Formula & Symmetry & Functional & Result \\
\hline
Ce$_{3}$Pt$_{3}$Bi$_{4}$ & I$\bar{4}$3d, No. 220 & r²SCAN+rVV10 & volume 25 Å³ per atom \\
LiBePO4 & R3 & an optimally tuned hybrid (PBE-based) & calculated excess of the least direct gap over the band gap, by the optimally tuned hybrid 0.11 eV; tuned share of exact exchange at short range 37.2 %; spread of the Wannier function that it's tuned on 1.47 Å² \\
Cs$_{4}$FeS$_{2}$I$_{2}$ & C2/m, No. 12 & r²SCAN+rVV10 & formation energy -1.4 eV per atom \\
Rb$_{2}$LiRhBr$_{6}$ & Fm$\bar{3}$m, No. 225 & DFT-PBEsol & volume 28 Å³ per atom \\